Calculated properties

According to r2SCAN, RbTlCdSe2(010) surface (C2/m) (6.6 Å thick film) has an E_vac − E_VBM of 4.17 eV.

At the r2SCAN level, an arsenic-for-tellurium substitution (site 2 of 6) in Be3CdZn2Te6 (P3m1) (on 1 of 24 sublattice sites) shows a substitution energy of 0.96 eV.

At the r2SCAN level, a neutral Au-on-Al antisite in YAuAgAl (F-43m) (32-atom cell) shows an average outward displacement of the defect's nearest neighbors of 0.098 Å and a maximum host-atom displacement of 0.121 Å.

According to r2SCAN, Nb7Mn6(10-11) surface (R-3m) (8.4 Å thick film) has a density of states within about 0.2 eV of the Fermi energy of 0.889 states/eV per atom, a spin polarization P close to the Fermi level of -0.75 % and a maximum atom-resolved spin moment of 3.992 Bohr magnetons.

According to MS0, V2MoCr(110) surface (Fm-3m) (8.4 Å thick film) has a work function of 4.65 eV.

At the r2SCAN level, a neutral vanadium-site vacancy (8-fold site) in V5P3N (P6_3/mcm) (supercell size: 36 atoms, reference: pure elements) shows a ΔEf of 0.57 eV.

According to HSE06, Y2Ge3N4O3 (P-421m) has an E_f of -1.44 eV per atom.

According to r2SCAN, YSc4(110) surface (I4/mmm) (4.7 Å thick film) has a mean distance to the closest neighbouring atom of 3.060 Å, a slab thickness d between the centres of the outermost atoms of 2.395 Å and a shortest nearest-neighbor distance of 2.998 Å.

At the r2SCAN level, NiAs-type barium oxide(11-20) surface (P6_3/mmc) (3.7 Å thick film) shows an electron affinity (EA) of 0.60 eV. In the lab, BaO (Fm-3m) shows an electron affinity of 1 eV (single crystal, approximate value, optical).

At the PBEsol level, Li4BaBi2 (R-3m) shows an average electron effective mass of 0.35 mₑ.

At the SevenNet-l3i5 (machine-learned potential) level, Ca4Ag4BiSb3 (Pm) shows a volume per atom of 25.9 Å³/atom.

At the HSE06 level, a tantalum-for-niobium substitution (site 2 of 2) in HfNb2Si2C5 (Cm) (on 1 of 6 sublattice sites) shows a density of states within about 0.4 eV of the Fermi energy of 0.237 states/eV per atom.

According to r2SCAN, BaSr3Pd (I4mm) has a volume per atom of 47.9 Å³/atom.

According to r2SCAN, a (010) film of Ni5Si (about 11 Å thick, with Co for the outermost Ni) (remark: doubtful) has a work function of 4.33 eV.

According to optB88-vdW, Sn3Si6C (Imm2) (remark: doubtful: it includes the strain energy of another functional's geometry) has an E_f of 0.41 eV per atom.

According to r²SCAN+D3(BJ)-ATM+SOC, V2CSn MAX phase(11-20) surface (P6_3/mmc) (4.6 Å thick film) has a density of states within about 0.2 eV of the Fermi energy of 0.815 states/eV per atom.